First-principles data

We ran DFT (PBEsol) on zirconium tungsten ruthenium silicide (Zr<sub>3</sub>WRu<sub>2</sub>Si<sub>3</sub>) in Amm2 (+1% biaxial strain in the (100) plane) and found that its cell volume per atom is 16.0 A^3/atom.